DFT-LDA run on sodium molybdenum sulfide NaMo₃S₃ in P6₃/m, (0001) facet, t_film = 6.6 Å (remark: doubtful: it includes the strain energy of another functional's geometry) finished: surface energy = 1.27 J/m2
r²SCAN run on potassium titanium zirconium oxide KTiZr₂O₆ in Amm2 finished: net magnetic moment = 0.10 μB/atom
HSE06@PBE run on InGaS2 in R3m finished: calculated smallest direct gap = 1.641 eV
GGA-PBEsol run on ordered In₀.₇₅Ga₀.₂₅P₀.₅As₀.₅(010) in Cm, t_film = 8.3 Å finished: ionization energy = 5.11 eV
GGA-PBEsol run on rock-salt CsBr finished: formation energy = -1.91 eV/atom; vs experiment: CsBr (CsCl type, Pm-3m): formation enthalpy = -2.04 eV/atom (298 K)
GGA-PBEsol run on α-BiB₃O₆ in C2, B-site Sn (3-fold site), substituted fraction x = 1/12 finished: substitution energy = 4.52 eV
r²SCAN run on Ga6AsSb5 in Cm, Al substituting for Ga (site 6 of 6), 1 in 18 finished: substitution energy = -0.06 eV
GGA-PBE run on ordered In₀.₅Al₀.₅N(010) in Pmc2₁, t_film = 5.8 Å finished: mean distance to the nearest neighbour = 1.931 Å, distance between the film's outermost nuclei = 3.607 Å, shortest distance between two atoms = 1.877 Å
PBE+rVV10L run on calcium tin oxide Ca₂SnO₄ in Pbam, (100) facet, t_film = 8.6 Å (remark: doubtful: it includes the strain energy of another functional's geometry) finished: surface energy = 1.74 J/m2
GGA-PBE run on platinum nickel silicide PtNiSi₂ in Pmc2₁, (010) facet, t_film = 5.8 Å finished: density of states within about 0.2 eV of the Fermi level = 0.630 states/eV per atom
r²SCAN run on scheelite-type ZrGeO₄(001), t_film = 7.9 Å finished: mean distance to the nearest neighbour = 1.833 Å, distance between the film's outermost nuclei = 7.072 Å, shortest distance between two atoms = 1.777 Å
r²SCAN run on YSb in F-43m, Ca substituting for Y, 1 in 16 finished: lattice constant a = 6.955 Å, mean distance from the doped site to its 4 nearest neighbours = 3.141 Å, change in volume per atom = 0.637 %
GFN1-xTB (tight binding) run on HfGeSi4N8 in I-4 finished: bulk modulus = 172 GPa
GGA-PBE run on scandium tantalum carbide ScTaC₂ in R3̄m finished: lattice constant a = 3.198 Å, lattice constant c = 15.90 Å, density = 8.841 g/cm³, mean distance to the nearest neighbour = 2.251 Å, shortest distance between two atoms = 2.229 Å
GGA-PBEsol run on Na₃HF₂(100) in C2/m, t_film = 10.0 Å (remark: doubtful: it includes the strain energy of another functional's geometry) finished: surface energy = 0.55 J/m2
r²SCAN run on In₃P₂Sb(010) in Imm2, t_film = 19.3 Å finished: mean distance to the nearest neighbour = 2.594 Å, distance between the film's outermost nuclei = 17.77 Å, shortest distance between two atoms = 2.541 Å